DFT results

Formula, Symmetry, System, Functional, Remark, γ_surf [J/m^2]
BaAgSi (barium silver silicide), #194, "(11-20) face, 10.9-Å-thick slab", PET-OMAD-S (machine-learned potential), -, 0.75
ordered Cs0.5Rb0.5SbS2, #5, "(100) face, 7.9-Å-thick slab", r2SCAN+D4+SOC, doubtful: it includes the strain energy of another functional's geometry, 0.18
ordered Ga0.25Al0.75As0.25Sb0.75, #156, "(11-20) face, 10.7-Å-thick slab", MACE-MPA-0 (machine-learned potential), -, 0.45
GaGeSb, #166, "(10-11) face, 14.5-Å-thick slab", hybrid DFT (HSE06), doubtful: it includes the strain energy of another functional's geometry, 0.68
SrRuGe3 (strontium ruthenium germanide), #194, "(11-20) face, 12.3-Å-thick slab", r2SCAN+SOC, doubtful: it includes the strain energy of another functional's geometry, 1.05
Mn4GeS8, #216, "(001) face, 4.6-Å-thick slab", DFT (LDA), doubtful: it includes the strain energy of another functional's geometry, 0.43
CoGe, Pnma, "(001) surface, 9.1 Å film", DFT-PBEsol, -, 2.06
NbMn4P2 (niobium manganese phosphide), #136, "(001) face, 9.0-Å-thick slab", r2SCAN+rVV10, doubtful: it includes the strain energy of another functional's geometry, 3.18
YScIr, Pnma, "(001) surface, 17.1 Å film", vdW-DF-C09, doubtful: it includes the strain energy of another functional's geometry, 1.57
La-Ir-Al compound LaIrAl, #62, "(010) face, 8.5-Å-thick slab", optB88-vdW, doubtful: it includes the strain energy of another functional's geometry, 1.32
RbKPtTe2 (rubidium potassium platinum telluride), #44, "(100) face, 6.0-Å-thick slab", DFT (r2SCAN), -, 0.68
Cd2ZnS2Te, #44, "(010) face, 8.4-Å-thick slab", DFT (LDA), doubtful: it includes the strain energy of another functional's geometry, 0.53
SrRuFeO6 (strontium ruthenium iron oxide), #149, "(11-20) face, 10.1-Å-thick slab", hybrid DFT (HSE06), -, 0.39
Ti-Ru-Ir compound Ti6Ru5Ir, #71, "(001) face, 12.9-Å-thick slab", hybrid DFT (HSE06), doubtful: it includes the strain energy of another functional's geometry, 2.85
Ti-Rh-Cu compound Ti6RhCu, #139, "(100) face, 10.6-Å-thick slab", r2SCAN+SOC, doubtful: it includes the strain energy of another functional's geometry, 1.98
Mn3Co3Si2 (manganese cobalt silicide), #160, "(11-20) face, 5.9-Å-thick slab", HSE03, doubtful: it includes the strain energy of another functional's geometry, 1.66